Within rSCAN, ordered Rb0.5K0.5N3 (I422, no. 97) (remark: doubtful: it includes the strain energy of another functional's geometry) is found to have an energy of mixing from KN3 and RbN3 in the I4/mcm structure of 5.098 meV/atom.